α-cristobalite SiO2(101) slab with single (Q3) silanols at a coverage of 4.9 nm⁻², C atom (in C7H13HfN2; bonded to H, 2 C and Hf; one of 5 alike) of the adsorbed product of the step O-Hf(C5H5)(NMe2)2* + NH3 → O-Hf(C5H5)(NH2)(NMe2)* + HNMe2 (earlier: HfCp(NMe2)3 binds at O-H and loses NMe2 as HNMe2), adsorbed at an areal density of 0.61/nm²
functional: HSE06 ΔSCF on r2SCAN+rVV10 geometries
remark: not checked against measurements; the product may have lower forms
core-level C 1s binding-energy shift (relative to C bonded to H, 2 C and Hf in gaseous HfCp(NMe2)3): 0.64 eV

dissociation of adsorbed SiH4 into adsorbed SiH3 and H on F-precovered Mo(110) (7.1 F atoms per nm²), A = 1.12 nm²
functional: rev-vdW-DF2
remark: not checked against measurements; the layer rearranges into a higher form than its reference, and a lower one may exist; an adsorbed state may be short-lived; it may split as it lands
reaction energy (each species adsorbed separately): -0.23 eV

pseudomorphic Al on Ag(110)
functional: r2SCAN+rVV10
remark: this method missed its lab check on wetting
energy per atom to add monolayer 1 from the unstrained bulk metal (negative if it wets): -0.13 eV
energy per atom to add monolayer 2 from the unstrained bulk metal: 0.04 eV
energy per atom to add monolayer 3 from the unstrained bulk metal: -0.12 eV
change in surface energy from the first monolayer, against the bulk metal: -0.18 J/m²
binding energy per atom of the first monolayer against free atoms (positive if bound): 3.87 eV
energy per atom to bury the first monolayer under the substrate's top layer: 0.00 eV

an isolated pair of neutral Cr and Kr atoms, lowest electronic state found, the interaction energy over the bare nuclei's repulsion
functional: scalar-relativistic r2SCAN
remark: not checked against measurements
screening function (0.6 Å apart): 0.0398
screening function (0.7 Å apart): 0.0281
screening function (0.8 Å apart): 0.0199
screening function (0.9 Å apart): 0.0139
screening function (1 Å apart): 0.00994
screening function (1.1 Å apart): 0.00722

β-Si3N4, Ta interstitial (Ta_i), charge -2, spin 1/2, about C1 symmetry, nucleus: Si with 4 N at 1.83 to 1.93 Å, 2.85 Å from the atom with the most spin
functional: DD-PBE0 on HSE06 geometries
remark: a lower, rearranged state exists; the isotropic part lacks core polarization
isotropic ²⁹Si hyperfine coupling a: 38.5 MHz
axial ²⁹Si hyperfine coupling b (A∥ = a + 2b): 1.42 MHz

the reaction Co(CH3CH(CH3)NCHCNCH(CH3)CH3)* → Co* + CH3CH(CH3)NCHCNCH(CH3)CH3* on Co/Si-terminated CoSi(100)
functional: harmonic transition-state theory on optB88-vdW//rev-vdW-DF2
remark: the same calculation in rev-vdW-DF2 missed its lab check on barriers
log10 of the forward rate constant in s⁻¹ (200 °C): 1.9
log10 of the forward rate constant in s⁻¹ (300 °C): 3.9
log10 of the forward rate constant in s⁻¹ (400 °C): 5.4
log10 of the backward rate constant in s⁻¹ (300 °C, per site at unit coverages): 7.8

Cl_O in amorphous In-Ga-Zn-O (In:Ga:Zn = 1:3:2), charge -1, as a chloride ion, with two electrons trapped near it, with Cl bonded to Ga at 2.36 Å, Zn at 2.79 Å
functional: DFT (r2SCAN)
remark: a learned potential made the glass; in a larger cell the conduction band may take its electrons; the ion has left its site, so it's more like an interstitial near a neutral vacancy
highest harmonic wavenumber of the defect's atoms, with the host held: 276 cm-1
Bader charge of that Cl: -0.69 e

reaction FeBr(CO)(g) → Fe(CO)(g) + Br(g)
functional: ωB97M-V//ωB97X-D3(BJ)
remark: not checked against measurements; a ground state's spin is unsure
bond dissociation energy at 0 K: 4.36 eV

Ti at the Σ3 (111)[1-10] symmetric tilt grain boundary (coherent twin) in fcc Cu, substituting for Cu, 1.51 solute atoms per nm²
functional: PBEsol + Landauer transport
remark: the same calculation in r2SCAN missed its lab check on pure metals' clean boundaries; the solute hardly binds there; the solute's site lies off the boundary plane; may not be converged
specific resistance added to the clean boundary's: 0.254 fΩ m²
specific resistance: 0.280 fΩ m²
mean electron reflection probability: 23.8 %
Landauer conductance per area: 0.8498 ×10¹⁵ S/m²

the aqueous reaction HF + SiF3(OSiH3) → SiF4 + SiH3(OH), undissociated molecules at 1 mol/L in pure water, no explicit solvent
functional: PBE0-D3(BJ)/SMD//B3LYP-D4
remark: checked against only a few measurements; the continuum hydrates HF too weakly
Gibbs energy of reaction at 25 °C: -9.0 kJ/mol

gas-phase reaction GeH3F → GeH3 + F
functional: a collision-limit estimate on r2SCAN-D4//PBE0-D3(BJ)
remark: not checked against measurements
log10 of an upper bound on the high-pressure rate constant in s⁻¹ (200 °C): -39.5
log10 of an upper bound on the high-pressure rate constant in s⁻¹ (300 °C): -29.7
log10 of an upper bound on the high-pressure rate constant in s⁻¹ (400 °C): -22.7

gaseous SnS2⁻, doublet, anion of: tin disulfide
functional: ωB97X-D3(BJ)
Hirshfeld charge on the Sn atom: 0.13 e
Hirshfeld charge on each S atom: -0.56 e
Hirshfeld spin population on the Sn atom: 0.44
Hirshfeld spin population on each S atom: 0.28

magnesium- and tantalum-codoped wurtzite AlN, with 16.7% and 8.33% of cation sites occupied, respectively, (0001) monodomain film, in-plane biaxial strain -1%, a single quasi-random Al36Mg8Ta4N48 configuration
functional: DFT (PBEsol)
remark: the same calculation in r2SCAN+rVV10 missed its lab check
piezoelectric constant d33,f of a clamped film (along its normal): 5.71 pm/V

Si, C interstitial paired with the N interstitial (C_i–N_i), charge 0, spin 1/2, about Cs symmetry, nucleus: Si with 1 N at 1.74 Å, 1 C at 1.84 Å and 3 Si at 2.32 to 2.50 Å, 1.84 Å from the atom with the most spin, mean of 2 alike
functional: DD-PBE0 on HSE06 geometries
net spin on the atom (in its Voronoi cell): 0.017 electrons

oxygen interstitial (O_i) in a-In-Ga-Zn-O with In:Ga:Zn = 2:1:1, at a site where it rests at charge 0 as a peroxide ion, with O bonded to Zn at 2.06 Å, In at 2.18 Å, In at 2.40 Å, and O bonded to In at 2.16 Å, In at 2.19 Å, Zn at 2.28 Å
functional: HSE06 (relaxed in HSE06)
remark: a learned potential made the glass; not checked against measurements, and a related check on crystals missed; one site in one model
transition level below conduction band (0/-1): 0.53 eV
transition level below conduction band (-1/-2): 1.14 eV
transition level above valence band (0/-2): 1.36 eV
transition level above valence band (0/-1): 1.66 eV
transition level above valence band (-1/-2): 1.06 eV

gas-phase dissociation SiH2(nPr)⁺ → SiH(nPr)⁺ + H
functional: ωB97M-V//ωB97X-D3(BJ)
remark: not checked against measurements
dissociation energy at 0 K: 3.82 eV

TiSi2 (space group Fddd), Ir substitutional on Si (Ir_Si), lattice parameters ordered a < b < c
functional: DFT (r2SCAN)
remark: not checked against measurements
formation energy relative to that of Ir's most stable site (extreme Ti-rich limit, where a native defect costs no energy): 0.00 eV
formation energy relative to that of Ir's most stable site (extreme Si-rich limit, where a native defect costs no energy): 4.90 eV
formation energy relative to that of Ir's most stable site (chemical potentials midway between their two extremes): 2.15 eV

glassy Ga2O3, O atom (neighbours Ga at 1.86 Å (which has 3 O), Ga at 1.93 Å (5 O), Ga at 1.95 Å (6 O); 2.8 Å from the defect) at an O vacancy holding one H (charge 0; as H on metal; the missing O was bonded to 3 Ga; nearest metals Ga at 1.7 Å, Ga at 1.8 Å, Ga at 1.9 Å, Ga at 3.3 Å and Ga at 3.3 Å)
functional: LAK on r2SCAN geometries
remark: not checked against measurements; a learned potential made the glass; this form is never the stable one in HSE06
isotropic ¹⁷O hyperfine coupling: -72.0 MHz
principal ¹⁷O hyperfine value (smallest in size): -58.0 MHz
principal ¹⁷O hyperfine value (middle in size): -58.0 MHz
principal ¹⁷O hyperfine value (largest in size): -100 MHz

SiH* → H* + Si* on SiCl-precovered Rh(111) (7.0 SiCl/nm²), A = 1.01 nm²
functional: harmonic transition-state theory on rev-vdW-DF2
remark: this method missed its lab check on clean surfaces' barriers; the barrier may be too high, as the path starts above the reactants' lowest state; the layer rearranges into a higher form than its reference, and a lower one may exist
log10 of the forward rate constant in s⁻¹ (200 °C): 4.0
log10 of the forward rate constant in s⁻¹ (300 °C): 5.6
log10 of the forward rate constant in s⁻¹ (400 °C): 6.8
log10 of the backward rate constant in s⁻¹ (300 °C, per site at unit coverages): 5.4

NbSi2 (space group P6222)
functional: PBEsol + non-self-consistent spin-orbit coupling on rescaled r2SCAN geometries
remark: not checked against measurements
bulk ballistic conductance per area at 300 K (along [10-10]): 0.349 ×10¹⁵ S/m²

the aqueous equilibrium [TiO(C2H5NO2)(H2O)4]²⁺ ⇌ [Ti(C2H5NO2)(OH)3(H2O)2]⁺ + H⁺, ligand, in any protonation state: glycinate
functional: ωB97M-V/SMD//B3LYP-D4 with no outer waters and a literature proton hydration energy
remark: this method missed its lab check; the method's mean absolute error on like measurements is 4.1 log units
pKa at 25 °C: -4.2
standard Gibbs energy of reaction at 25 °C: -24.2 kJ/mol

a free-standing (001) film of 4 cation layers cut from tetragonal (P42/nmc) ZrO2, indexed on a 3.6 × 3.6 × 5.2 Å cell, with 2 H2O taken up on each face per 26 Å² cell
functional: one-shot HSE06 on r2SCAN+rVV10 orbitals and geometries
remark: not checked against measurements; the film left that phase as it relaxed, and what it became depends on the search; sensitive to the arrangement of H; the k-mesh can miss a band edge
ionisation energy (mean of both faces): 6.67 eV
electron affinity (mean of both faces): 0.82 eV
theoretical band gap (counting any surface states): 5.84 eV

hydroxylated m-HfO2(-111) with 2.3 terminal and 2.3 bridging OH groups per nm², band of the O-H stretch of weakly hydrogen-bonded OH bonded to Hf (the lower in wavenumber of 2 such; one mode per cell) at the reacting site after the step O-H* + HfI4 → O-HfI3* + HI, simulation cell of 1.3 nm²
functional: DFT (PBEsol)
remark: not checked against measurements; the product may have lower forms; rough, from few k-points
infrared intensity (per cell, summed over both in-plane directions): 590 km/mol

orthorhombic Pbca (antipolar) Hf0.5Zr0.5O2 doped with Si at a 3.12% cation-site fraction and made O-deficient by uncompensated vacancies on 1.56% of O sites, zero external stress, random alloy modelled by one Zr16Hf15SiO63 SQS
functional: HSE06 on r2SCAN+rVV10 geometries
remark: not checked against measurements
highest filled level relative to the polar Pca21 phase's (aligned at the anions): 1.15 eV
lowest empty level relative to the polar Pca21 phase's (aligned at the anions): 0.04 eV